With DD-PBE0 on HSE06 geometries, we obtain for the Zr-F pair (Zr(In)–F(i)) in bixbyite In2O3 (space group Ia-3) (charge +1, spin 1/2, on the In site with 6 O at a mean 2.19 Å, about C1 symmetry, nucleus: In with 6 O at 2.11 to 2.22 Å, 4.67 Å from the atom with the most spin) (remark: a lower, rearranged state exists) a quadrupole coupling eQVzz/h of ¹¹⁵In of -105 MHz and a net spin on the atom (in its Voronoi cell) of 0.000 electrons.